First-principles data

According to DFT-HSE06, P on Si's site with added H near the interface of HfO2/SiO2 on Si(001) (2.1 Å into the Si from interface 1, the upper (001) face of Si against SiO2) (remark: one site in one model; one charge is only metastable; includes a wider rearrangement of the stack; this method missed its lab check) has a Fermi energy relative to the Si VBM at which charge states +2 and +1 are equally stable of 1.22 eV, a Fermi energy relative to the Si VBM at which charge states +2 and 0 are equally stable of -0.14 eV and a Fermi energy relative to the Si VBM at which charge states +1 and 0 are equally stable of -1.50 eV. According to TASK, a regular Si-Si bond with added O near the interface of SiO2 on Si(001) (d_int = 0.2 Å (in a-SiO2, from interface #2)) (remark: one site in one model; one charge is only metastable; the same calculation in HSE06 missed its lab check) has a Fermi energy relative to the Si VBM at which charge states 0 and -2 are equally stable of 2.73 eV.